Computed values

crystal	case	theory	remark	250 °C rate constant for desorption as the intact molecule, as log10(k/s⁻¹)	400 °C rate constant for desorption as the intact molecule, as log10(k/s⁻¹)
bare (111) face of copper	TaCl5 adsorbed on a full inhibitor layer of aniline (bound by aniline → C6H6N* + ½ H2; 5.4 per nm²), less one molecule per cell,, simulation cell cross-section 1.48 nm²	transition-state theory on optB88-vdW//r2SCAN+rVV10	not checked against measurements; with estimated vibrations	12.0	13.1